Simulation summary

With r²SCAN+rVV10, we obtain for the band of the Ga-O stretch of OH bonded to Ga (one mode per cell) at the reacting site before the step O-H* + O-Si(SiCl3)Cl2* → (O)2Si(SiCl3)Cl* + HCl (earlier: Si2Cl6 binds at O-H and loses Cl as HCl; SiCl3 = trichlorosilyl) on amorphous InGaZnO4 with 6.9 OH/nm² (slab model with a cell area of 1.2 nm²) (remark: such values missed their lab check in r2SCAN+rVV10; one small patch, and a learned potential made the glass) an ω_harm of 632 1/cm and an ω_harm (D in place of H) of 599 1/cm.

With r2SCAN meta-GGA, we obtain for the Σ3 (111)[1-10] symmetric tilt grain boundary in CsCl-type RuAl (pulled along its normal at 0 K with the lateral lattice held, 28-site bicrystal 4.2 Å across at its narrowest with boundaries 12 Å apart, 450 eV cutoff, strain counted from the clean bicrystal's length, tension positive) a normal component of stress at 16.5% extension of 28.6 GPa.

Calculations on intact adsorbed HCOOH on fluorinated hexagonal (wurtzite) ZnO(10-10) with a surface F density of 11.9 nm⁻² (θ = 0.75 nm⁻²) with r²SCAN on r²SCAN+rVV10 geometries (remark: the surface is metastable, as it has a lower form; at best metastable, as a reacted form is lower) yield an adsorption-induced vacuum level shift ΔE_vac (relative to the surface without adsorbate) of -0.48 eV.

Calculations on the aqueous cleavage of the Ge-Ge bond of Ge(OH)F2-GeH3 (a cluster model of germanium) by water (3 further explicit waters, in pure water, associative path) with ωB97M-V/SMD//B3LYP-D4 (remark: this method missed its lab check) yield an electronic energy of the post-reaction complex with respect to the separated reactants of -22.6 kJ/mol.

With r²SCAN+rVV10, we obtain for the reaction Sb(CH3)3(g) → Sb(CH3)2* + CH3* (dissociative adsorption; Sb(CH3)2 goes to the P atom and CH3 to the Ga atom) at the two atoms of one dimer (bare Ga and bare P) on clean GaP(001)-2×4 with mixed dimers (2.36 nm² cell) an outward dipole moment of the cell at the transition state relative to the unreacted surface of 0.28 e Å and a Δμ⊥ of the cell (outward), products adsorbed relative to the surface before the step of 0.45 e Å.

Calculations on the etch step (*Ge)3GeBr + HF(g) → (*Ge)2GeBrF + *GeH (HF breaking the Ge-Ge back bond) on Br-terminated Ge(111) (one Br per surface Ge atom) (lateral cell size: 1.25 nm²) with HSE06-D3(BJ)//r²SCAN+rVV10 (remark: its k-points omit Γ, so the gap may be too wide) yield a theoretical E_g of the thin slab before reaction, surface states included of 1.68 eV, a slab HOMO energy vs. vacuum before the reaction step of -6.07 eV and an energy of the lowest unoccupied state of the initial slab, referenced to vacuum of -4.39 eV.

Calculations on an In atom (bonded to 5 O; 3.17 Å from the defect) at an O vacancy (charge +2; the missing O was bonded to 2 In and 1 Zn; nearest metals Zn at 1.9 Å, In at 2.2 Å, In at 2.3 Å, In at 3.2 Å and In at 3.5 Å) in amorphous In-Ga-Zn-O (In:Ga:Zn = 10:1:1) with r2SCAN meta-GGA (remark: not checked against measurements; a learned potential made the glass; without the cell's charged background, about 0.2 eV higher per unit of positive charge; with the core hole its sign may differ) yield an initial-state In 1s core-level shift (CLS) from the mean In binding energy in the defect-free film of 0.62 eV and an initial-state indium 1s core-electron binding energy minus that of the same atom without the defect of 0.24 eV.

Calculations on the aqueous cleavage of the Ga-N bond of GaCl2(H2O)-NH2 (a cluster model of GaN) by HF (3 further explicit waters, etchant at 1 mol/L, a path on which the metal first binds the new group) with ωB97M-V/C-PCM//B3LYP-D4 (remark: this method missed its lab check; the metal has fewer neighbors than in many solids, so may react far more easily than its film; the metal may hold too few waters; ωB97M-V's barriers on metals are below measured ones) yield a ΔG‡(25 °C, largest rise from reactants or any earlier minimum) of 47.6 kJ/mol and a lg(k/s⁻¹) per bond from Eyring theory at 25 °C and c(etchant) = 1 mol/L of 4.5.

With PBE0-D3(BJ)//ωB97X-D3(BJ), we obtain for the reaction BCl2(NiPr2)(g) + e⁻ → BCl2⁺(g) + NiPr2(g) + 2e⁻ (remark: not checked against measurements) a thermochemical reaction threshold ΔE(0 K) of 12.48 eV.

Calculations on the aqueous cleavage of the Si-O bond of Si(CH3)(OH)2-OSiH3 (a cluster model of a low-k organosilicate) by HF2⁻ (no further explicit waters, etchant at 1 mol/L, associative path) with ωB97M-V/SMD//B3LYP-D4 (remark: this method missed its lab check; with so few waters the barrier may be far off) yield a ΔG‡(25 °C, largest rise from reactants or any earlier minimum) of 42.8 kJ/mol, a lg(k/s⁻¹) per bond from Eyring theory at 25 °C and c(etchant) = 1 mol/L of 5.3 and a log_10 of the second-order transition-state theory rate constant per bond in M⁻¹ s⁻¹ (25 °C, dilute limit) of 6.3.

Calculations on Co on Mg's site in MgO (Fm-3m) (charge 0, spin 3/2, about D2h symmetry, nucleus: O with 5 Mg at 2.09 to 2.10 Å and 1 Co at 2.12 Å, 2.12 Å from the atom with the most spin, mean of 2 alike) with HSE06 hybrid DFT yield a ¹⁷O principal hyperfine coupling constant (smallest in magnitude) of -7.55 MHz, an intermediate-magnitude principal value of the ¹⁷O hyperfine tensor of -9.95 MHz, a ¹⁷O A-tensor eigenvalue of largest magnitude of -16.3 MHz and an A_iso^core(¹⁷O) of 2.04 MHz.

Calculations on an In atom (bonded to 6 O; to 5 O without the defect; 2.70 Å from the defect) at interstitial H (charge -1; as a hydroxyl; nearest metals Zn at 2.6 Å, Zn at 2.7 Å, In at 2.7 Å, Ga at 3.0 Å and Zn at 3.2 Å) in amorphous In-Ga-Zn-O (In:Ga:Zn = 2:1:2) with r2SCAN meta-GGA (remark: such values missed their lab check, which had only other elements; a learned potential made the glass; it may ionize in a larger cell; metals trap two of the electrons, and in HSE06 such forms are almost never as stable as charge +1; includes a lasting rearrangement of the glass) yield a ¹¹⁵In quadrupole coupling C_Q (eQV_zz/h) of -235 MHz and an electric-field-gradient (EFG) asymmetry η of 0.47.

With r2SCAN meta-GGA, we obtain for Ru_Al substitution at the (112)[1-10] STGB in θ-CuAl2 (areal solute density 1.21 atoms/nm²) (remark: may include another fault beside the boundary; a lower structure may exist; a lower, rearranged form isn't counted) a shortest Ru-Al contact of 2.53 Å, a shortest Ru-Cu contact of 2.62 Å and a Δδ_n (normal expansion, relative to clean GB) of -0.07 Å.

With rev-vdW-DF2, we obtain for the band of the bend of OH bonded to Hf (one mode per cell) at the reacting site before the step O-H* + Si(nPr)Cl3 → O-Si(nPr)Cl2* + HCl on hydroxylated m-HfO2(-111) with 2.3 terminal and 2.3 bridging OH groups per nm² (slab model with a cell area of 1.3 nm²) (remark: such values missed their lab check in r2SCAN+rVV10) an ω_harm of 682 1/cm.

Calculations on Cl substituting for C neighboring an O interstitial (Cl_C–O_i) in 4H-SiC (4H polytype, charge -1, on the C site with 4 Si at 1.89 Å, atom: Cl with 4 Si at 2.08 to 2.55 Å and 1 O at 2.31 Å, part of the defect) with HSE06 ΔSCF on r²SCAN geometries (remark: such values missed their lab check, which had only other elements) yield a Cl 2p binding energy minus that of chlorine substituting for carbon in charge state +3 of -3.55 eV.

With r²SCAN+rVV10, we obtain for the reaction PH3(g) + Cl* → PH2* + HCl(g) (exchange with a surface group; the molecule's H atom bonds to the surface group's Cl atom, and the rest of the molecule stays on the surface) at a surface Ga atom on otherwise clean GaAs(111)A-2×2 (a neighbouring As bears H, 1.66 nm² cell) (remark: the saddle may be that of another motion) a Bader partial charge of the reacting gallium atom at the transition state of 0.76 e, a Bader partial charge of the reacting chlorine atom at the transition state of -0.34 e, a Bader partial charge of the reacting phosphorus atom at the transition state of 0.67 e and a Bader partial charge of the reacting hydrogen atom at the transition state of 0.34 e.